DFT-r2SCAN predicts that Pt on Si's site at the perfect screw dislocation in Si (elemental silicon) [Fd-3m, No. 227] (Burgers vector 1/2⟨110⟩, line along ⟨110⟩, core structure: glide set, reconstructed with a double period, one defect per 15.4 Å of line) (remark: this method missed its lab check) has a binding energy to the dislocation (positive = attractive) at a Fermi level 0.21 eV above the VBM of 1.47 eV and a binding energy to the dislocation (positive = attractive) at a Fermi level 0.57 eV above the VBM of 1.51 eV.